DFT results

Task: estimate the DFT-HSE06 result for a Mn–vacancy defect pair ($\mathrm{Mn_{Ga}}$–$\mathrm{Va_{N}}$) in hexagonal GaN (charge 0, spin 5/2, about Cs symmetry, nucleus: Ga with 4 N at 1.92 to 1.96 Å, 3.29 Å from the atom with the most spin, mean of 2 alike) (remark: the isotropic part lacks core polarization).
Answer: gallium-69 hyperfine parameter along the principal axis of weakest coupling 8.79 MHz, middle principal value of A(⁶⁹Ga) by magnitude 9.23 MHz and gallium-69 hyperfine parameter along the principal axis of strongest coupling 11.0 MHz